## WIr₇ (space group Fm3̄m)
PET-OMat-S (machine-learned potential) results
longitudinal sound speed in the polycrystalline material: 5.330 km/s
transverse elastic wave velocity in the polycrystal: 3.063 km/s
elastic-constant Debye temperature TD: 413.9 K

## Ni3Cd (space group I4/mmm), on the lattice of Ni3Ga
PBEsol results
longitudinal sound speed in the polycrystalline material: 6.099 km/s
transverse elastic wave velocity in the polycrystal: 2.648 km/s
elastic-constant Debye temperature TD: 400.6 K